Formula & Case & Functional & Remark & Ground-state QTAIM charge of C [e] & Bader charge on C in the core-hole state, including the charge of the hole [e] & Screening electrons gained by the adsorbate with the core hole (Bader count, which overstates charge transfer) & Peak-to-peak variation of the initial-state carbon 1s shift among like atoms [eV] \\
\hline
hydroxylated α-cristobalite SiO2(101) (single silanols, 4.9 OH/nm²) & C atom (in C10H26MoN3O; bonded to 3 H and C; one of 6 alike) of the adsorbed product of the step O-Mo(NtBu)2(NMe2)* + H2O → O-Mo(NtBu)(NHtBu)(NMe2)(OH)* (earlier: Mo(NtBu)2(NMe2)2 binds at O-H and loses NMe2 as HNMe2), coverage 0.61 × 10¹⁴ cm⁻² & r2SCAN on r2SCAN+rVV10 geometries & the product may have lower forms & 0.00 & -1.10 & 0.10 & 0.45 \\